Compound & Case & Functional & Remark & E_th (thermochemical, 0 K) [eV] \\
\hline
gas-phase electron-impact dissociative ionization e + LaO(OH) → La(OH)⁺ + O + 2e & - & B2GP-PLYP-D3(BJ)//ωB97X-D3(BJ) & not checked against measurements & 12.56 \\
the gas-phase ion-pair formation e⁻ + GeMe3F → GeMe2F⁺ + CH3⁻ + e⁻ & - & ωB97M-V//ωB97X-D3(BJ) & not checked against measurements & 10.40 \\
the gas-phase dissociative ionization e⁻ + TiCpCl → TiCl⁺ + Cp + 2 e⁻ & - & r2SCAN-D4//ωB97X-D3(BJ) & not checked against measurements & 11.62 \\
gas-phase ion-pair formation e⁻ + Mo(PMe3) → Mo⁻ + PMe3⁺ + e⁻ & - & ωB97M-V//ωB97X-D3(BJ) & not checked against measurements; a ground state's spin is unsure & 7.56 \\
gas-phase dissociative electron attachment e⁻ + InHMe → InH⁻ + CH3 & - & PBE0-D3(BJ)//ωB97X-D3(BJ) & not checked against measurements & 0.78 \\
gas-phase dissociative electron attachment e⁻ + 2-C5F8 → CF3CCCF2CF2 + F⁻ & parent molecule: octafluoro-2-pentyne & r2SCAN-D4//ωB97X-D3(BJ) & not checked against measurements & 1.88 \\
dissociative electron attachment to gas-phase ZnF(OH) forming OH⁻ and ZnF & - & ωB97M-V//ωB97X-D3(BJ) & not checked against measurements & 2.41 \\
the gas-phase ion-pair formation e⁻ + TiOI2 → TiOI⁺ + I⁻ + e⁻ & - & ωB97M-V//ωB97X-D3(BJ) & not checked against measurements & 7.92 \\
gas-phase ion-pair formation e⁻ + SiPhF3 → SiPhF2⁺ + F⁻ + e⁻ & - & ωB97M-V//ωB97X-D3(BJ) & not checked against measurements & 10.65 \\
electron-attachment-induced cleavage of vapor-phase CF2I into neutral CF2 and the atomic iodine anion & - & B2GP-PLYP-D3(BJ)//ωB97X-D3(BJ) & not checked against measurements & -2.09 \\
the gas-phase dissociative ionization e⁻ + SeEtCl → SeCl⁺ + C2H5 + 2 e⁻ & - & r2SCAN-D4//ωB97X-D3(BJ) & not checked against measurements & 11.62 \\
electron-attachment-induced cleavage of vapor-phase SiF2I2 into neutral SiF2I and the atomic iodine anion & - & CCSD(T)//ωB97X-D3(BJ) & not checked against measurements & 0.20 \\
gas-phase dissociative ionization e⁻ + CF3C≡CF → CF3CC⁺ (rearranged) + F + 2 e⁻ & parent molecule: tetrafluoropropyne & r2SCAN-D4//ωB97X-D3(BJ) & - & 15.70 \\
the gas-phase dissociative ionization e⁻ + Al(nPr)Cl2 → AlCl2 + nPr⁺ (rearranged) + 2 e⁻ & - & ωB97M-V//ωB97X-D3(BJ) & not checked against measurements & 10.55 \\
the gas-phase dissociative ionization e⁻ + GaMe(OiPr) → GaMe⁺ + OiPr + 2 e⁻ & - & r2SCAN-D4//ωB97X-D3(BJ) & not checked against measurements & 10.16 \\
gas-phase reaction e + Si(CF3)F2 → Si(CF3)F + F⁺ + 2e & - & CCSD(T)//ωB97X-D3(BJ) & not checked against measurements & 22.31 \\
gas-phase dissociative electron attachment e⁻ + Ru(CO)3(tBu-dad) → Ru(CO)3 + tBu-dad⁻ & tBu-dad: 1,4-di-tert-butyl-1,4-diazabutadiene & ωB97M-V//ωB97X-D3(BJ) & not checked against measurements & 2.27 \\
gas-phase dissociative ionization e⁻ + W(CO)5(CNMe) → W(CO)4(CNMe) + CO⁺ + 2 e⁻ & CNMe: methyl isocyanide & ωB97M-V//ωB97X-D3(BJ) & not checked against measurements & 16.09 \\
the gas-phase dissociative ionization e⁻ + SbI3 → SbI2⁺ + I + 2 e⁻ & - & B2GP-PLYP-D3(BJ)//ωB97X-D3(BJ) & not checked against measurements & 9.80 \\
gas-phase dissociative electron attachment e⁻ + BMe3(AsH3) → BMe2(AsH3)⁻ (rearranged) + CH3 & - & CCSD(T)//ωB97X-D3(BJ) & not checked against measurements & 0.48 \\
gas-phase electron-impact dissociative ionization e + TeHI → TeH⁺ + I + 2e & - & CCSD(T)//ωB97X-D3(BJ) & not checked against measurements & 10.51 \\
electron-attachment-induced cleavage of vapor-phase SnHF into neutral SnH and the atomic fluorine anion & - & CCSD(T)//ωB97X-D3(BJ) & not checked against measurements & 1.60 \\
electron-induced dipolar dissociation of gaseous BF(OH) into BF⁺ and OH⁻ & - & r2SCAN-D4//ωB97X-D3(BJ) & not checked against measurements & 13.42 \\
the gas-phase dissociative electron attachment e⁻ + SiEt(OMe) → SiEt⁻ + OCH3 & - & PBE0-D3(BJ)//ωB97X-D3(BJ) & not checked against measurements & 3.48 \\
the gas-phase dissociative electron attachment e⁻ + PH2(SiMe3) → PH2⁻ + SiMe3 & - & B2GP-PLYP-D3(BJ)//ωB97X-D3(BJ) & not checked against measurements & 2.06 \\
electron-induced heterolytic cleavage GaOI → GaO⁺ + I⁻ in the gas phase & - & CCSD(T)//ωB97X-D3(BJ) & not checked against measurements & 9.68 \\
the gas-phase dissociative ionization e⁻ + HfHF → HfF + H⁺ + 2 e⁻ & - & CCSD(T)//ωB97X-D3(BJ) & not checked against measurements & 16.24 \\
the gas-phase dissociative ionization e⁻ + IrF2Cl2 → IrFCl2⁺ + F + 2 e⁻ & - & ωB97M-V//ωB97X-D3(BJ) & not checked against measurements; a ground state's spin is unsure & 13.19 \\
gas-phase dissociative ionization e⁻ + Zr(NMe2)(OH) → Zr(OH)⁺ + NMe2 + 2 e⁻ & - & PBE0-D3(BJ)//ωB97X-D3(BJ) & not checked against measurements; a ground state's spin is unsure & 9.79 \\
the gas-phase dissociative electron attachment e⁻ + ZnMe2 → ZnMe⁻ + CH3 & - & r2SCAN-D4//ωB97X-D3(BJ) & not checked against measurements & 2.21 \\
gas-phase dissociative ionization e⁻ + nPrCHO → CH2CH2CHO + CH3⁺ + 2 e⁻ & parent molecule: butanal & r2SCAN-D4//ωB97X-D3(BJ) & - & 13.54 \\
gas-phase ion-pair formation e⁻ + Al2Me6 → AlMe3⁺ + AlMe3⁻ + e⁻ & - & r2SCAN-D4//ωB97X-D3(BJ) & not checked against measurements & 9.57 \\